First-principles data

DFT (r2SCAN) run on CaNi2 (space group P6/mmm, hexagonal) finished: magnetic moment per atom = 0.04 Bohr magnetons per atom